Computed values

ScNiIr2B [P4/mbm, no. 127] was studied in r²SCAN, where its total magnetic moment per atom equals 0.19 μ_B/atom.
LiCuO2 [P3m1] was studied in r²SCAN, where its total magnetic moment per atom equals 0.00 μ_B/atom.
BeCO3 [I-4, no. 82] was studied in r²SCAN, where its total magnetic moment per atom equals 0.00 μ_B/atom.
Within r²SCAN, NaYO2 [C2/c, no. 15] is found to have a total magnetic moment per atom of 0.00 μ_B/atom.
Within r2SCAN+rVV10, Pr3CBr5 [P-1, no. 2] (remark: 4f moments left out) is found to have a total magnetic moment per atom of 0.00 μ_B/atom.
Within HSE06, BaS2O7 [P-1] is found to have a total magnetic moment per atom of 0.00 μ_B/atom.
KBe2(BO3)Cl2 [R32, no. 155] was studied in r2SCAN+rVV10, where its total magnetic moment per atom equals 0.00 μ_B/atom.
TbPd3In2 [P-3m1, no. 164] was studied in PBE (remark: 4f moments left out), where its total magnetic moment per atom equals 0.00 μ_B/atom.
RbInO2 [I-42d] was studied in PBE, where its total magnetic moment per atom equals 0.00 μ_B/atom.
Within r²SCAN, Li3Nb2B6 [P-6m2, no. 187] is found to have a total magnetic moment per atom of 0.00 μ_B/atom.
LiI [R-3, no. 148] was studied in HSE06, where its total magnetic moment per atom equals 0.00 μ_B/atom.
Within r2SCAN+rVV10, K6Si2O7 [P2_1/c, no. 14] is found to have a total magnetic moment per atom of 0.00 μ_B/atom.
InSI [P3m1, no. 156] was studied in rev-vdW-DF2, where its total magnetic moment per atom equals 0.00 μ_B/atom.
ScNiP [F-43m, no. 216] was studied in r²SCAN, where its total magnetic moment per atom equals 0.00 μ_B/atom.
Within r²SCAN, beta-CuB4O7 is found to have a total magnetic moment per atom of 0.00 μ_B/atom.
Ca3Ga4Al5 [P4/mmm, no. 123] was studied in r²SCAN, where its total magnetic moment per atom equals 0.00 μ_B/atom.
Within r2SCAN+U, RuVO5 [Cc, no. 9] is found to have a total magnetic moment per atom of 0.00 μ_B/atom.
AcFeO3 [Pnma, no. 62] was studied in PBE+U, where its total magnetic moment per atom equals 0.00 μ_B/atom.
Within r2SCAN+U, ferropseudobrookite (FeTi2O5) is found to have a total magnetic moment per atom of 0.00 μ_B/atom.
Within r²SCAN, LaCoGe [P4/nmm, no. 129] is found to have a total magnetic moment per atom of 0.00 μ_B/atom.
FeNiP [Pnma, no. 62] was studied in r²SCAN, where its total magnetic moment per atom equals 0.34 μ_B/atom.
SnSb2Te4 [R-3m, no. 166] was studied in vdW-DF3-opt2, where its total magnetic moment per atom equals 0.00 μ_B/atom.
Within r2SCAN+rVV10, La3Te4 [I-43d] is found to have a total magnetic moment per atom of 0.00 μ_B/atom.
KCdP [P-6m2, no. 187] was studied in HSEsol, where its total magnetic moment per atom equals 0.00 μ_B/atom.